CuAl<sub>2</sub> (I4/mcm), vanadium-for-Cu substitution by RPBE + defect scattering theory (remark: not checked against measurements; it's magnetic in only some functionals) => residual resistivity in the dilute limit (averaged over directions) 17.1 μΩ cm per at.%
transition state of the gas-phase reaction HfCpCl3 + SiF(OH)(OSiH3)2 → Hf(OSiF(OSiH3)2)CpCl2 + HCl, singlet path; second reactant: a molecular model of a silanol beside a fluoride; surface modeled: silica by ωB97X-D3(BJ) => magnitude of the imaginary frequency 325 cm-1, total Hirshfeld charge on the first reactant's atoms 0.18 e
a-InGaZnO (In:Ga:Zn = 4:2:3), In atom (neighbours O at 2.06, 2.12, 2.15, 2.18 and 2.57 Å; nearest metal Ga at 3.08 Å; 2.17 Å from the defect) at an O vacancy (charge +1; the missing O was bonded to 3 In; nearest metals In at 1.9 Å, In at 2.2 Å, In at 2.3 Å, Ga at 3.0 Å and Zn at 3.1 Å) by LAK on r2SCAN geometries (remark: not checked against measurements; a learned potential made the glass; it may ionize in a larger cell; the isotropic part lacks core polarization; this form is never the stable one in HSE06) => isotropic ¹¹⁵In hyperfine coupling 555 MHz, principal ¹¹⁵In hyperfine value (smallest in size) 533 MHz, principal ¹¹⁵In hyperfine value (middle in size) 534 MHz, principal ¹¹⁵In hyperfine value (largest in size) 599 MHz
C<sub>2</sub>H<sub>5</sub>* dissociation to CH<sub>3</sub>CH* + H* over the hexagonal MoSi<sub>2</sub>(10-11) surface with Si termination by harmonic transition-state theory on RPBE//rev-vdW-DF2 => log10 of the forward rate constant in s⁻¹ (200 °C) 2.8, log10 of the forward rate constant in s⁻¹ (300 °C) 4.4, log10 of the forward rate constant in s⁻¹ (400 °C) 5.6, log10 of the backward rate constant in s⁻¹ (300 °C, per site at unit coverages) 4.5
dehydrated amorphous SiO<sub>2</sub> with strained, exposed Si sites and 1.4 free OH/nm², O atom (in C8H11O2Si; bonded to C and Si; one of 2 alike) of reacted SiPh(OMe)3 (split into C8H11O2Si (on O) and CH3O (on Si)), coverage 0.69 per nm² by PBEsol ΔSCF on r2SCAN+rVV10 geometries (remark: not checked against measurements; one small patch, and a learned potential made the glass; the surface is metastable, as it has a lower form; other products may be lower) => core-level O 1s binding-energy shift (relative to O bonded to C and Si in gaseous SiPh(OMe)3) -0.85 eV
AP-stacked bilayer PtSe<sub>2</sub> along the sliding path from AbC AcB to AbC BaC, at +4% biaxial strain, sites lettered from the bottom, anions in capitals by rev-vdW-DF2 (remark: the same calculation in r2SCAN+rVV10 missed its lab check; sensitive to the choice of valence shells) => width of a shear domain wall (Frenkel-Kontorova model) 2.73 nm
Pt<sub>2</sub>Si (I4/mmm) by r2SCAN + defect scattering theory (remark: not checked against measurements; spin-orbit coupling would change it) => residual resistivity per at.% of excess Pt (dilute limit, with Si vacancy as the compensating defect) 7.96 μΩ cm
single As-for-Al substitution 4.1 Å under the mixed Al–Co termination of CoAl(110) by rev-vdW-DF2 => height of As above the clean surface's top atoms -4.12 Å, displacement of As from the lattice site 0.00 Å, distance from As to the nearest Co 2.37 Å, distance from As to the nearest Al 2.89 Å, Bader charge of As -0.29 e, largest displacement of a host atom 0.07 Å